{"formula": "Ba3MgRu2O9", "sg": "P-3m1", "xc": "r²SCAN shifted to the HSE06 gap", "calculated offset of the absorption onset above the band gap [eV]": 0.30, "direct optical absorption onset E_onset at 10 μm⁻¹ [eV]": 2.92, "direct absorption coefficient at 589 nm [per μm]": 0.00, "ideal solar cell efficiency for a 0.5 μm thick absorber with direct absorption only [%]": 7.3}
{"formula": "Ga2MoO6", "sg": "P42/mnm", "xc": "r²SCAN shifted to the HSE06 gap", "calculated offset of the absorption onset above the band gap [eV]": 0.87, "direct optical absorption onset E_onset at 10 μm⁻¹ [eV]": 3.53, "direct absorption coefficient at 589 nm [per μm]": 0.00, "ideal solar cell efficiency for a 0.5 μm thick absorber with direct absorption only [%]": 4.8}
{"formula": "LaRuO4F", "sg": "C2/m", "xc": "r²SCAN shifted to the HSE06 gap", "calculated offset of the absorption onset above the band gap [eV]": 0.19, "direct optical absorption onset E_onset at 10 μm⁻¹ [eV]": 2.77, "direct absorption coefficient at 589 nm [per μm]": 0.00, "ideal solar cell efficiency for a 0.5 μm thick absorber with direct absorption only [%]": 9.2}
{"formula": "Rb2K2ZnSb2", "sg": "R-3m", "xc": "r²SCAN+rVV10 shifted to the HSE06 gap", "calculated offset of the absorption onset above the band gap [eV]": 0.65, "direct optical absorption onset E_onset at 10 μm⁻¹ [eV]": 2.54, "direct absorption coefficient at 589 nm [per μm]": 0.43, "ideal solar cell efficiency for a 0.5 μm thick absorber with direct absorption only [%]": 14.6}